| Compound | Case | Method | Result |
|---|---|---|---|
| SiMe3(NMe2) adsorbed on bare InP(110) | coverage 0.68 per nm², intact | r2SCAN+rVV10 | shortest adsorbate–surface N–In distance 2.39 angstrom; maximum adsorption-induced Si–N bond length change 0.082 angstrom; maximum adsorption-induced C–N bond length change 0.032 angstrom; maximum adsorption-induced Si–C bond length change -0.013 angstrom |
| HNMe2 adsorbed on hydroxylated bixbyite In2O3(111), with 3.4 bridging OH per nm² | coverage 0.56 per nm², intact | r2SCAN+rVV10 | shortest adsorbate–surface N–In distance 2.35 angstrom; shortest N-H···O hydrogen bond length, from adsorbate H to acceptor O 1.92 angstrom; maximum adsorption-induced C–N bond length change 0.017 angstrom; maximum adsorption-induced N–H bond length change 0.017 angstrom |